Computed values

(010)-oriented CoFe surface [#38], 4.0 Å film by DFT-PBE => magnetic moment per atom 2.25 μ_B/atom